We ran DFT-r2SCAN on the Ba6NiPd(10-10) surface [P-31c] (outermost layer half a plane of Ba4Ni2, subsurface Ba4Pd) and found that its vertical relaxation of surface barium (negative towards the centre of the slab) is -0.38 Å and its vertical relaxation of surface nickel (negative towards the centre of the slab) is -2.22 Å.